[HSE06 + Boltzmann transport with a constant relaxation time] Zr3Rh5 (Cmcm), r2SCAN structure, axes b < c < a (remark: the same calculation in r2SCAN missed its lab check on Hall coefficients for a constant mean free path; a component's sign depends on the scattering that is assumed): low-field Hall coefficient R0 for H ∥ a at T = 295 K = 4.97 ×10⁻¹⁰ m³/C, low-field ordinary Hall constant at 295 K for a field applied along the b direction (positive if hole-like) = 1.07 ×10⁻¹⁰ m³/C, ordinary weak-field Hall coefficient at 295 K with the field along the c axis (negative for electron-like carriers) = 4.16 ×10⁻¹⁰ m³/C, direction-averaged ordinary low-field Hall coefficient RH at 295 K (negative for electrons) = 3.40 ×10⁻¹⁰ m³/C
[r2SCAN+rVV10] clean Si(111)-2×2 with adatoms, band of the wag of SiH2 bonded to C and Si (mixed with the rock of CH3 bonded to Si; Si-C stretch of CH3 bonded to Si; one mode per cell) at the reacting site after the step SiH3CH3(g) → SiH2CH3* + H* (at an adatom and the nearest rest atom (bare Si and bare Si)), 1.5 nm² cell (remark: the product may have lower forms): assigned motion's contribution to the vibrational band = 41 %
[scalar-relativistic Hartree-Fock] neutral Ca atom interacting with a neutral Kr atom in vacuum, pair energy minus the sum of the isolated-atom energies, lowest state found (remark: not checked against measurements): E_int at R = 1.2 Å = 72.97 eV, E_int at R = 1.3 Å = 53.18 eV, E_int at R = 1.4 Å = 38.67 eV, E_int at R = 1.5 Å = 28.29 eV, E_int at R = 1.6 Å = 20.72 eV, E_int at R = 1.8 Å = 11.08 eV
[transition-state theory on r2SCAN+rVV10] clean Mo(110), reaction [C4H9S]* + HfCl4 → Cl* + [C4H9S]HfCl3 at a full inhibitor layer of butanethiol (bound by BuSH → C4H9S* + ½ H2; 5.9 per nm²), cell footprint 1.54 nm², gas pressure set to 10 Pa (remark: not checked against measurements; from a constrained structure, not a true saddle; the top may be a constrained point on the way into the layer; with estimated vibrations): activation energy for reaction out of the adsorbed state from the Arrhenius equation at 250 °C = 3.07 eV, log10 of the prefactor of the reaction from the adsorbed state in s⁻¹ at 250 °C = 12.1, log10(k/s⁻¹) from the adsorbed state at 250 °C = -17.5, log10 γ (γ = reaction probability per collision) at 250 °C = -31.7
[ωB97M-V//r2SCAN+rVV10] amorphous SiO₂ with 4.1 OH/nm², reaction O-[C4H12NSi]* + Ru(dmpd)2 → O-Ru(dmpd)* + [C4H12NSi]dmpd (Ru(dmpd)2 = bis(2,4-dimethylpentadienyl)ruthenium) at a full inhibitor layer of bis(dimethylamino)dimethylsilane (bound by SiMe2(NMe2)2 + H* → SiC4H12N* + C2H7N; 2.1 per nm²), 1.45 nm² supercell (remark: not checked against measurements; one patch of a glass that a learned potential made; the slab has a lower form): ΔE, separated reactants → adsorbed products = 1.80 eV, energy of the separated products relative to the separated reactants = 2.48 eV
[r²SCAN] LuPb₃ (Pm3̄m), relaxed using the r2SCAN functional: ballistic conductance per unit area across the (001) plane = 0.764 ×10¹⁵ S/m², ballistic conductance per unit area across the (110) plane = 0.744 ×10¹⁵ S/m², ballistic conductance per unit area across the (111) plane = 0.742 ×10¹⁵ S/m²
[r2SCAN-D4/SMD//B3LYP-D4 with no outer waters] change from octahedral [In(OH)₃(H₂O)₃] (S = 0) to trigonal bipyramidal [In(OH)₃(H₂O)₂] (S = 0) in aqueous medium, water in the balanced reaction taken as liquid (remark: not checked against measurements): ΔG° at 25 °C = 0.3 kJ/mol
[HSE06 on r2SCAN+rVV10 geometries] antipolar orthorhombic (Pbca) ZrO2 with Al on 3.12% of the cation sites, Ga on 3.12% of the cation sites and compensating vacancies on 1.56% of the O sites, stress-free, one quasi-random Zr30AlGaO63 cell (remark: not checked against measurements): top of the occupied states relative to that of the polar Pca2_1 phase, anion-aligned = 0.00 eV, ΔEC relative to the polar Pca21 phase (aligned at the anions) = 0.09 eV
[DD-RSH-CAM] cubic Sc2O3 (Ia-3), interstitial F (remark: a lower state may be missing; the guest may have taken a host atom's site; this method missed its lab check): highest stable charge state = 3 e
[RPBE on r2SCAN geometries] Sn on Ta's site in amorphous Cu50Ta50, mean over sites (remark: not checked against measurements; a learned potential made the glass; only 2 sites gave a value; sites were chosen for an easy hop of the host's atom): impurity–vacancy binding energy with a neighboring V_Ta (positive values mean attraction) = 0.36 eV, migration energy for exchange with a neighbouring Ta vacancy = 0.24 eV
[r2SCAN-D4//PBE0-D3(BJ)] the gas-phase reaction Al(CH3CH2CH2CH2)(CH3)2 → AlH(CH3)2 + CH3CH2CHCH2 (remark: the same calculation in ωB97M-V missed its lab check on main-group barriers; the saddle lies below the separated products): activation enthalpy at 298 K (one step) = 100.9 kJ/mol
[PBEsol on HSE06 geometries] 4H-carborundum, Feᵢ, 4H polytype, charge 0, spin 1, about C3v symmetry, nucleus: Si with 4 C at 1.87 to 1.94 Å and 1 Fe at 2.33 Å, 2.33 Å from the atom with the most spin, mean of 3 alike: Voronoi atomic spin population ρ = 0.005 electrons
[r2SCAN on r2SCAN+rVV10 geometries] a free-standing (10-10) film of 8 cation layers cut from wurtzite (P63mc) ZnO, bare (remark: not checked against measurements): γ_surf (mean of both faces) = 1.11 J m⁻², energy referenced to the bulk hexagonal wurtzite (P63mc) crystal = 146.1 meV per cation, absolute vacuum-level difference between the two surfaces = 0.00 eV
[B3LYP-D4/C-PCM] intermediate in the aqueous cleavage of the Ga-As bond of Ga(OH)2(H2O)-AsH2 (a cluster model of GaAs) by water, 4 further explicit waters, in pure water, hydrolysis; at this point: with the bond whole and no new group other than water on the metal: Ga–As_LG distance (LG: leaving group) = 2.490 Å
[r²SCAN] elemental tantalum (Im3̄m), vacancy-mediated tungsten diffusion, occupying the Ta lattice site, associated with a missing Ta atom: net atomic charge of W from Bader analysis, lowest-energy state = -1.03 e, m_W, lowest-energy state = 0.0 Bohr magnetons, defect-induced volume change upon relaxation, lowest-energy state = -10.0 Å3, closest W-Ta contact in the lowest-energy structure = 2.79 Å
[PBE0-D3(BJ)] gaseous [MgEt2]2: smallest Mg-C interatomic distance, central atom to ligand = 2.097 Å, max. Mg-C bond length (central atom to ligand) = 2.248 Å, intrinsic atomic orbital partial charge on the central magnesium = 1.44 e, Bader charge of the central Mg atom = 1.61 e, intramolecular distance between the two central atoms = 2.683 Å